r2SCAN run on (0001) hexagonal MnPtAl surface [#194] finished: surface energy = 1.45 J/m2
r²SCAN+rVV10 run on monoclinic stannane (SnH4) [#15], (31-2) facet finished: surface energy = 0.09 J/m2
r2SCAN run on (221) cubic GdPd3 surface [#221] finished: surface energy = 1.58 J/m2
r2SCAN run on (111) orthorhombic TaMoB3 surface [#63] finished: surface energy = 2.38 J/m2